initially bare Al(100), then modified (added F: 12.6 per nm²), recoil ejection of AlF from the surface, kick along the outward normal to the group AlF as a whole with ligands that it shared with its neighbours, which has 5 Al-F, 2 Al-Al and 1 F-Al bonds to the surface and whose Al lies 1.16 Å below the highest atom, 1.27 nm² cell at 0 K; r2SCAN molecular dynamics (remark: this method missed its lab check on differences between elements' cohesive energies; it probably has to squeeze past another atom; the threshold for a recoil of one of its atoms alone could be quite different); threshold recoil energy: 13.1 eV; ratio of the threshold recoil energy to the frozen-atom removal energy: 1.35
Cl-modified NiAl(110) (4.3 Cl nm⁻² added to the bare surface), recoil ejection of Cl from the surface, kick along the outward normal to the Cl atom, which has 1 Cl-Ni and 1 Cl-Al bonds to the surface and is outermost, 0.92 nm² cell at 0 K; r2SCAN molecular dynamics (remark: not checked against measurements; the fragment may still share charge with the slab where its flight was stopped); threshold recoil energy: 3.85 eV; ratio of the threshold recoil energy to the frozen-atom removal energy: 1.11
rearranged form of fluorinated rutile TiO2(110), with terminal F and bridging F, recoil ejection of F from the surface, kick along the outward normal to the F atom, which has 1 F-Ti bond to the surface and is outermost, 1.15 nm² cell at 0 K; r2SCAN molecular dynamics (remark: not checked against measurements); threshold recoil energy: 6.37 eV; ratio of the threshold recoil energy to the frozen-atom removal energy: 1.11
initially bare diamond(100), with symmetric dimers (2×1), then modified (added F: 15.8 per nm²), recoil ejection of F from the surface, 1.01 nm² slab at 0 K, outermost F launched along the outward normal, 1 bond to substrate C; r2SCAN molecular dynamics (remark: this method missed its lab check on differences between elements' cohesive energies); threshold recoil energy: 5.34 eV; ratio of the threshold recoil energy to the frozen-atom removal energy: 1.13
H/Cu(111) at a coverage of 18.2 atoms/nm², recoil ejection of Cu from the surface, out-of-plane outward kick to Cu, surface bonds 9 Cu-Cu and 3 Cu-H, 0.85 Å below the highest atom, 0.66 nm² cell, T 0 K; r2SCAN molecular dynamics (remark: this method missed its lab check on differences between elements' cohesive energies; it probably has to squeeze past another atom); threshold recoil energy: 5.60 eV; ratio of the threshold recoil energy to the frozen-atom removal energy: 1.05
initially bare MgO(100), then modified (O replaced by 2 F: 2.8 per nm²), recoil ejection of F from the surface, kick along the outward normal to the F atom, which has 4 F-Mg bonds to the surface and lies 2.01 Å below the highest atom, 1.41 nm² cell at 0 K; r2SCAN molecular dynamics (remark: not checked against measurements; it passes close to another atom; a weaker kick sends it skimming sideways, and might free it in the end); threshold recoil energy: 16.5 eV; ratio of the threshold recoil energy to the frozen-atom removal energy: 2.14
bromine-modified reconstructed m-HfO2(001), with O replaced by 2 Br (0.9 per 100 Å²), recoil ejection of Br from the surface, 1.06 nm² slab at 0 K, outermost Br launched along the outward normal, 1 bond to substrate Hf; r2SCAN molecular dynamics (remark: not checked against measurements; the fragment may still share charge with the slab where its flight was stopped); threshold recoil energy: 5.92 eV; ratio of the threshold recoil energy to the frozen-atom removal energy: 1.16
Ir(111), with a quarter layer of O in fcc hollows (2×2), recoil ejection of IrO from the surface, kick along the outward normal to the group IrO as a whole with ligands that it shared with its neighbours, which has 9 Ir-Ir and 2 O-Ir bonds to the surface and whose Ir lies 1.22 Å below the highest atom, 1.02 nm² cell at 0 K; r2SCAN molecular dynamics (remark: this method missed its lab check on differences between elements' cohesive energies; the threshold for a recoil of one of its atoms alone could be quite different); threshold recoil energy: 9.65 eV; ratio of the threshold recoil energy to the frozen-atom removal energy: 0.96
bare C54-TiSi2(001), recoil ejection of Si from the surface, kick along the outward normal to the Si atom, which has 4 Si-Ti and 3 Si-Si bonds to the surface and is outermost, 1.57 nm² cell at 0 K; r2SCAN molecular dynamics (remark: not checked against measurements); threshold recoil energy: 5.79 eV; ratio of the threshold recoil energy to the frozen-atom removal energy: 1.07
initially bare GaAs(110), then modified (added Cl: 3.0 per nm²), recoil ejection of GaCl from the surface, kick along the outward normal to the group GaCl as a whole with ligands that it shared with its neighbours, which has 3 Ga-As and 1 Cl-Ga bonds to the surface and whose Ga lies 1.91 Å below the highest atom, 1.35 nm² cell at 0 K; r2SCAN molecular dynamics (remark: not checked against measurements; it passes close to another atom; the threshold for a recoil of one of its atoms alone could be quite different); threshold recoil energy: 5.77 eV; ratio of the threshold recoil energy to the frozen-atom removal energy: 1.18
amorphous SiO2 with 2.1 OSiMe3/nm² and 2.1 OH/nm², recoil ejection of Si(CH3)3 from the surface, Si(CH3)3 recoiling as a unit along the outward normal, bound to the surface by 1 Si–O bond, its Si initially 2.09 Å below the uppermost atom, 1.45 nm² supercell at 0 K; r2SCAN molecular dynamics (remark: not checked against measurements; a learned potential made the glass; the threshold for a recoil of one of its atoms alone could be quite different); threshold recoil energy: 11.4 eV; ratio of the threshold recoil energy to the frozen-atom removal energy: 1.88
adsorbate-free Si0.5Ge0.5(100) with p(2×2) dimer buckling, recoil ejection of Si from the surface, kick along the outward normal to the Si atom, which has 3 Si-Ge and 1 Si-Si bonds to the surface and lies 1.55 Å below the highest atom, 1.22 nm² cell at 0 K; r2SCAN molecular dynamics (remark: not checked against measurements; it probably has to squeeze past another atom); threshold recoil energy: 9.43 eV; ratio of the threshold recoil energy to the frozen-atom removal energy: 1.27
H/Mo(110) at a coverage of 14.3 atoms/nm², recoil ejection of Mo from the surface, out-of-plane outward kick to Mo, surface bonds 10 Mo-Mo and 3 Mo-H, 1.08 Å below the highest atom, 0.84 nm² cell, T 0 K; r2SCAN molecular dynamics (remark: this method missed its lab check on differences between elements' cohesive energies; it probably has to squeeze past another atom); threshold recoil energy: 8.36 eV; ratio of the threshold recoil energy to the frozen-atom removal energy: 1.06
clean Si(100)-p(2×2) (buckled dimers) + 6.8 HBr/nm², recoil ejection of SiHBr2 from the surface, SiHBr2 group with 1 Si–Si back-bond and its Si at 1.29 Å below the outermost atom, launched as a whole along the outward normal, 1.18 nm² surface cell, T = 0 K; r2SCAN molecular dynamics (remark: this method missed its lab check on differences between elements' cohesive energies; the threshold for a recoil of one of its atoms alone could be quite different); threshold recoil energy: 3.47 eV; ratio of the threshold recoil energy to the frozen-atom removal energy: 1.29
AlN(10-10), with one NH2 on each top Al and one H on each top N, recoil ejection of H from the surface, kick along the outward normal to the H atom, which has 1 H-N bond to the surface and is outermost, 0.93 nm² cell at 0 K; r2SCAN molecular dynamics (remark: not checked against measurements); threshold recoil energy: 5.37 eV; ratio of the threshold recoil energy to the frozen-atom removal energy: 1.08